Calculated properties

| compound | system | method | remark | (-1/-2) charge transition level above the VBM of monoclinic HfO2 [eV] |
|---|---|---|---|---|
| O vacancy near the interface between monoclinic HfO2(001) and amorphous SiO2, HfO2 on top | in monoclinic HfO2, 5.9 Å from interface 2, at a 3-Hf coordinated site | r²SCAN | one site in one model; one charge is only metastable; the same calculation in HSE06 missed its lab check | 4.74 |